First-principles data

When an O atom (of a hydroxyl; neighbours Ga at 1.88 Å (which has 4 O), In at 2.11 Å (4 O); H at 1.005 Å; 1.0 Å from the defect) at interstitial H (charge +1; as a hydroxyl; nearest metals Ga at 2.4 Å, Ga at 2.5 Å, In at 2.6 Å, Ga at 2.7 Å and In at 3.0 Å) in amorphous In-Ga-Zn oxide (In:Ga:Zn = 1:2:1) is calculated with LAK ΔSCF on r2SCAN geometries (remark: a learned potential made the glass; without the cell's charged background, about 0.2 eV higher per unit of positive charge), the E_B(O 1s) − ⟨E_B(O 1s, defect-free film)⟩ is 1.66 eV.